Calculated properties

Pnma Ir$_{2}$Si(010) on top of P6$_{3}$/mmc Ru(10$\bar{1}$0) by r²SCAN+rVV10 → work of separation 5.14 J/m², shortest distance across 2.25 Å, contact potential 0.269 eV
P41212 MgAs4(100) on C2/c Y2MoO6(010) by r²SCAN+rVV10 → work of separation 0.716 J/m², shortest distance across 1.93 Å, interface dipole -0.153 eV